Simulation summary

r2SCAN meta-GGA predicts that Ir2Mo (space group Pnma) has an electric field gradient V_zz at Mo of -2.34 ×10²¹ V/m², an EFG asymmetry parameter η at the Mo site of 0.66, an abs(C_Q) for Mo of 1.25 MHz and a highest NQR transition frequency for Mo of 0.349 MHz.
r2SCAN meta-GGA predicts that Ti3MnLi4S8 (space group R-3m) has an electric field gradient V_zz at Mn of 0.42 ×10²¹ V/m², an EFG asymmetry parameter η at the Mn site of 0.00, an abs(C_Q) for Mn of 3.34 MHz, a highest NQR transition frequency for Mn of 1.00 MHz, an electric field gradient V_zz at Ti of -1.20 ×10²¹ V/m² and an EFG asymmetry parameter η at the Ti site of 0.45.
r2SCAN meta-GGA predicts that Nb4HfSb4 (space group I4/m) has an electric field gradient V_zz at Hf of -16.4 ×10²¹ V/m², an EFG asymmetry parameter η at the Hf site of 0.00, an abs(C_Q) for Hf of 1335 MHz, a highest NQR transition frequency for Hf of 286 MHz, an electric field gradient V_zz at Nb of -4.47 ×10²¹ V/m² and an EFG asymmetry parameter η at the Nb site of 0.42.
r2SCAN meta-GGA predicts that GaRhMg (space group I4mm) has an electric field gradient V_zz at Mg of -0.19 ×10²¹ V/m², an EFG asymmetry parameter η at the Mg site of 0.00, an abs(C_Q) for Mg of 0.909 MHz, a highest NQR transition frequency for Mg of 0.273 MHz, an electric field gradient V_zz at Rh of -3.26 ×10²¹ V/m² and an EFG asymmetry parameter η at the Rh site of 0.00.
r2SCAN meta-GGA predicts that Ag9Pd4La11 (space group Cmmm) has an electric field gradient V_zz at Pd of 8.88 ×10²¹ V/m², an EFG asymmetry parameter η at the Pd site of 0.24, an abs(C_Q) for Pd of 142 MHz and a highest NQR transition frequency for Pd of 42.0 MHz.
r2SCAN meta-GGA gives Ga2PdRh (space group P4/mmm) an electric field gradient V_zz at Rh of 2.83 ×10²¹ V/m², an EFG asymmetry parameter η at the Rh site of 0.00, an electric field gradient V_zz at Pd of 5.49 ×10²¹ V/m², an EFG asymmetry parameter η at the Pd site of 0.00, an abs(C_Q) for Pd of 87.6 MHz and a highest NQR transition frequency for Pd of 26.3 MHz.
r2SCAN meta-GGA predicts that Ga5Rh2Y (space group Immm) has an electric field gradient V_zz at Y of 9.09 ×10²¹ V/m², an EFG asymmetry parameter η at the Y site of 0.17, an electric field gradient V_zz at Rh of -4.24 ×10²¹ V/m² and an EFG asymmetry parameter η at the Rh site of 0.06.
r2SCAN meta-GGA predicts that CuCoTi (space group Cmcm) has an electric field gradient V_zz at Ti of 1.56 ×10²¹ V/m², an EFG asymmetry parameter η at the Ti site of 0.98, an abs(C_Q) for Ti of 9.32 MHz, a highest NQR transition frequency for Ti of 1.79 MHz, an electric field gradient V_zz at Co of -3.88 ×10²¹ V/m² and an EFG asymmetry parameter η at the Co site of 0.85.
r2SCAN meta-GGA predicts that Sr2Mg3Ag2 (space group C2/m) has an electric field gradient V_zz at Sr of -3.26 ×10²¹ V/m², an EFG asymmetry parameter η at the Sr site of 0.88, an abs(C_Q) for Sr of 24.0 MHz, a highest NQR transition frequency for Sr of 3.74 MHz, an electric field gradient V_zz at Ag of 7.11 ×10²¹ V/m² and an EFG asymmetry parameter η at the Ag site of 0.47.
r2SCAN meta-GGA predicts that Y4W2Zn3C3 (space group C2/c) has an electric field gradient V_zz at W of 16.6 ×10²¹ V/m² and an EFG asymmetry parameter η at the W site of 0.10.
r²SCAN+rVV10 predicts that Ba3NaSbS6 (space group R-3c) has an electric field gradient V_zz at Na of -0.53 ×10²¹ V/m², an EFG asymmetry parameter η at the Na site of 0.00, an abs(C_Q) for Na of 1.32 MHz, a highest NQR transition frequency for Na of 0.662 MHz, an electric field gradient V_zz at Ba of -7.79 ×10²¹ V/m² and an EFG asymmetry parameter η at the Ba site of 0.15.
r²SCAN+U+rVV10 gives Cu2AgK3Br8 (space group P-3m1) an electric field gradient V_zz at Ag of -0.37 ×10²¹ V/m², an EFG asymmetry parameter η at the Ag site of 0.00, an electric field gradient V_zz at Cu of -6.06 ×10²¹ V/m², an EFG asymmetry parameter η at the Cu site of 0.00, an abs(C_Q) for Cu of 32.2 MHz and a highest NQR transition frequency for Cu of 16.1 MHz.
r2SCAN meta-GGA predicts that AmNa8Si6O18 (space group R-3m) has an electric field gradient V_zz at Si of -4.45 ×10²¹ V/m² and an EFG asymmetry parameter η at the Si site of 0.49.
r²SCAN+U predicts that FeCr2Ti3P6O24 (space group P1) has an electric field gradient V_zz at Fe of -16.1 ×10²¹ V/m² and an EFG asymmetry parameter η at the Fe site of 0.78.
r2SCAN meta-GGA gives Y3O3Se (space group R-3) an electric field gradient V_zz at Se of 3.39 ×10²¹ V/m² and an EFG asymmetry parameter η at the Se site of 0.00.
r²SCAN+rVV10 predicts that In6CaTe10 (space group C2) has an electric field gradient V_zz at Ca of -0.85 ×10²¹ V/m², an EFG asymmetry parameter η at the Ca site of 0.41, an abs(C_Q) for Ca of 0.839 MHz and a highest NQR transition frequency for Ca of 0.177 MHz.
r²SCAN+rVV10 gives PaScBa2S6 (space group P2_1/c) an electric field gradient V_zz at Ba of -4.08 ×10²¹ V/m², an EFG asymmetry parameter η at the Ba site of 0.84, an abs(C_Q) for Ba of 23.3 MHz, a highest NQR transition frequency for Ba of 13.0 MHz, an electric field gradient V_zz at Sc of 0.36 ×10²¹ V/m² and an EFG asymmetry parameter η at the Sc site of 0.16.
r2SCAN meta-GGA gives In2ZrY (space group P4/mmm) an electric field gradient V_zz at In of -14.5 ×10²¹ V/m², an EFG asymmetry parameter η at the In site of 0.00, an abs(C_Q) for In of 272 MHz and a highest NQR transition frequency for In of 45.3 MHz.
r²SCAN+rVV10 gives C8H4IO3Re (space group P2_12_12_1) an electric field gradient V_zz at Re of 9.73 ×10²¹ V/m², an EFG asymmetry parameter η at the Re site of 0.19, an abs(C_Q) for Re of 457 MHz, a highest NQR transition frequency for Re of 136 MHz, an electric field gradient V_zz at I of 126 ×10²¹ V/m² and an EFG asymmetry parameter η at the I site of 0.04.
r2SCAN meta-GGA gives Cd2OBrF (space group C2/m) an electric field gradient V_zz at O of -3.23 ×10²¹ V/m², an EFG asymmetry parameter η at the O site of 0.86, an abs(C_Q) for O of 2.00 MHz, a highest NQR transition frequency for O of 0.542 MHz, an electric field gradient V_zz at Br of -5.47 ×10²¹ V/m² and an EFG asymmetry parameter η at the Br site of 0.74.
r2SCAN meta-GGA predicts that Co2YGeP (space group I4mm) has an electric field gradient V_zz at Y of -2.80 ×10²¹ V/m², an EFG asymmetry parameter η at the Y site of 0.00, an electric field gradient V_zz at Co of -1.96 ×10²¹ V/m², an EFG asymmetry parameter η at the Co site of 0.22, an abs(C_Q) for Co of 19.9 MHz and a highest NQR transition frequency for Co of 4.24 MHz.
r2SCAN meta-GGA gives GaInTi2 (space group P4/mmm) an electric field gradient V_zz at Ti of 3.51 ×10²¹ V/m², an EFG asymmetry parameter η at the Ti site of 0.33, an abs(C_Q) for Ti of 20.9 MHz, a highest NQR transition frequency for Ti of 4.44 MHz, an electric field gradient V_zz at In of -14.5 ×10²¹ V/m² and an EFG asymmetry parameter η at the In site of 0.00.
r²SCAN+rVV10 predicts that TlLiKI3 (space group P2_1/m) has an electric field gradient V_zz at K of 0.91 ×10²¹ V/m², an EFG asymmetry parameter η at the K site of 0.33, an abs(C_Q) for K of 1.33 MHz, a highest NQR transition frequency for K of 0.675 MHz, an electric field gradient V_zz at Li of -0.038 ×10²¹ V/m² and an EFG asymmetry parameter η at the Li site of 0.70.
r2SCAN meta-GGA gives ZnRh4Nb5 (space group P4/mmm) an electric field gradient V_zz at Zn of -2.89 ×10²¹ V/m², an EFG asymmetry parameter η at the Zn site of 0.00, an abs(C_Q) for Zn of 8.53 MHz and a highest NQR transition frequency for Zn of 2.56 MHz.